DFT results

Formula; Symmetry; Functional; Average volume per atom [Å³ per atom]
Li2MnV(PO4)2; P21/m; r²SCAN+U; 11
Cu5Au2Ga2; P-1; DFT (r2SCAN); 14